First-principles data

hexagonal TaWMo₂S₈ in #187 | GFN1-xTB (tight binding) | density of states within about 0.4 eV of the Fermi energy: 0.232 states/eV per atom